{"formula": "IrPtBe2", "sg": "Fm-3m", "xc": "r²SCAN", "shear modulus μ [GPa]": 137, "Young's modulus E [GPa]": 349}
{"formula": "PrNi4Ga", "sg": "Cmmm", "xc": "r²SCAN", "shear modulus μ [GPa]": 64, "Young's modulus E [GPa]": 167}
{"formula": "Zn8TeSe7", "sg": "F-43m", "xc": "r²SCAN", "shear modulus μ [GPa]": 29, "Young's modulus E [GPa]": 76}
{"formula": "NiTa2N3", "sg": "P63/mcm", "xc": "r²SCAN", "shear modulus μ [GPa]": 183, "Young's modulus E [GPa]": 459}
{"formula": "Sr7In3O2", "sg": "Cmmm", "xc": "r²SCAN", "shear modulus μ [GPa]": 27, "Young's modulus E [GPa]": 67}
{"formula": "Mn2Fe3Ge", "sg": "P63/mmc", "xc": "r²SCAN", "shear modulus μ [GPa]": 77, "Young's modulus E [GPa]": 191}
{"formula": "Zr2Ti2Cu2O", "sg": "I4/mmm", "xc": "r²SCAN", "shear modulus μ [GPa]": 48, "Young's modulus E [GPa]": 130}
{"formula": "Zn3SiO4(O2)", "sg": "C2221", "xc": "r²SCAN", "shear modulus μ [GPa]": 32, "Young's modulus E [GPa]": 89}
{"formula": "orthorhombic Mo2NiB2", "xc": "r²SCAN", "shear modulus μ [GPa]": 195, "Young's modulus E [GPa]": 486}
{"formula": "Ti3VC4", "sg": "R-3m", "xc": "r²SCAN", "shear modulus μ [GPa]": 208, "Young's modulus E [GPa]": 499}
{"formula": "Hf3Zr3BeGe2", "sg": "P-62m", "xc": "r²SCAN", "shear modulus μ [GPa]": 78, "Young's modulus E [GPa]": 194}
{"formula": "Ta2Fe", "sg": "I4/mcm", "xc": "GGA-PBEsol", "shear modulus μ [GPa]": 64, "Young's modulus E [GPa]": 176}
{"formula": "ZrGe2N4", "sg": "P-3m1", "xc": "r²SCAN", "shear modulus μ [GPa]": 79, "Young's modulus E [GPa]": 188}
{"formula": "D022 TaAl3", "sg": "I4/mmm", "xc": "r²SCAN", "shear modulus μ [GPa]": 115, "Young's modulus E [GPa]": 272}
{"formula": "V2ReCo", "sg": "P4/mmm", "xc": "r²SCAN", "shear modulus μ [GPa]": 124, "Young's modulus E [GPa]": 319}
{"formula": "Th4SnO6", "sg": "I4/mmm", "xc": "r²SCAN", "shear modulus μ [GPa]": 65, "Young's modulus E [GPa]": 171}
{"formula": "LaCuBeSi2S7", "sg": "P31", "xc": "r²SCAN", "shear modulus μ [GPa]": 23, "Young's modulus E [GPa]": 57}
{"formula": "Ba9SnO10", "sg": "P21", "xc": "GGA-PBEsol", "shear modulus μ [GPa]": 29, "Young's modulus E [GPa]": 75}
{"formula": "FeCo3Si8", "sg": "Pm-3m", "xc": "r²SCAN", "shear modulus μ [GPa]": 69, "Young's modulus E [GPa]": 185}
{"formula": "CsLaO2", "sg": "R-3m", "xc": "r²SCAN", "shear modulus μ [GPa]": 34, "Young's modulus E [GPa]": 87}
{"formula": "CaIn2", "sg": "P63/mmc", "xc": "r²SCAN", "shear modulus μ [GPa]": 34, "Young's modulus E [GPa]": 81}
{"formula": "Ti2Ge", "sg": "I4/mcm", "xc": "r²SCAN", "shear modulus μ [GPa]": 100, "Young's modulus E [GPa]": 242}
{"formula": "HfRu2RhIn2", "sg": "P4/mmm", "xc": "r²SCAN", "shear modulus μ [GPa]": 94, "Young's modulus E [GPa]": 241}
{"formula": "CsBeP", "sg": "P63/mmc", "xc": "r²SCAN", "shear modulus μ [GPa]": 34, "Young's modulus E [GPa]": 81}